DFT results

We ran LDA on O on the F site (site 2 of 6) in a sheet of Bi$_{2}$F$_{12}$Zn (8.33% O-doped) (remark: doubtful) and found that its ionisation energy is 9.58 eV.